Computed values

formula & symmetry & case & theory & remark & γ_surf [J m⁻²] \\
\hline
Mg₆Ga₇O₁₆ & I4̄3d, No. 220 & (211)-oriented surface & r²SCAN & - & 0.6 \\
ordered Zr₀.₇₅Ti₀.₂₅Zn & P4/mmm, No. 123 & (103)-oriented surface & r²SCAN & - & 1.9 \\
Bi₂SbTe₃ & P3̄m1, No. 164 & (0001)-oriented surface & r2SCAN+D4 & - & 0.1 \\
Zr₆Ni₂N & C2/m, No. 12 & (101̄)-oriented surface, no spin & PBEsol & - & 1.9 \\
GdPt₄In & F4̄3m, No. 216 & (311)-oriented surface & r²SCAN & - & 1.5 \\
SrLa2Se4 & I-42d & (100) surface & r2SCAN+rVV10 & - & 0.8 \\
NaCu₇P₈N₁₆ & I4̄, No. 82 & (112)-oriented surface & r²SCAN & may be polar & 1.6 \\
Ba₂Sn(AsO₄)₂ & R3̄m, No. 166 & (101̄1)-oriented surface & r²SCAN & perhaps lowered by a distortion & 0.7 \\
YCuTe₂ & P3m1, No. 156 & (011̄3)-oriented surface & r²SCAN & - & 0.3 \\
Pd₃AuGa₄ & R3, No. 146 & (31̄2̄1)-oriented surface & r²SCAN & - & 1.1 \\
ordered GeSe₀.₂S₀.₈ & P2₁/c, No. 14 & (010)-oriented surface & r2SCAN+rVV10 & - & 0.2 \\
BaGa2GeS6 & P1 & (001) surface & r²SCAN & may be polar & 0.6 \\
VAu7 & Fm-3m & (111) surface & r2SCAN+rVV10 & - & 1.3 \\
Zr₅ZnSb₃ & P6₃/mcm, No. 193 & (0001)-oriented surface & r²SCAN & - & 1.5 \\
Zr₅Sn₃Se & P6₃/mcm, No. 193 & (303̄4)-oriented surface & r²SCAN & - & 1.4 \\
Sc₅Rh₂Al₄ & Pbam, No. 55 & (011)-oriented surface & r²SCAN & - & 1.7 \\
Cu₂ZnSiTe₃S & Cm, No. 8 & (111̄)-oriented surface & r²SCAN & - & 0.4 \\
perovskite SrIrO₃ & Pnma, No. 62 & (011)-oriented surface & r²SCAN & - & 1.2 \\
Zn₂GeS₄ & I4̄2m, No. 121 & (100)-oriented surface & r²SCAN & - & 0.5 \\
NdIr₂Zn₉ & I4₁/amd, No. 141 & (112)-oriented surface & r²SCAN & - & 1.3 \\
Zr₄ZnGa₃ & Pmm2, No. 25 & (111)-oriented surface & r²SCAN & - & 1.7 \\
Sc₅Si₂Bi₂ & Cmce, No. 64 & (100)-oriented surface & r²SCAN & - & 0.6 \\
Zn₂Mo₃O₈ & P6₃mc, No. 186 & (101̄2)-oriented surface & r2SCAN+U & may be polar & 1.4 \\
CaYIO₆ & P3̄1c, No. 163 & (0001)-oriented surface & r²SCAN & may be polar & 1.4 \\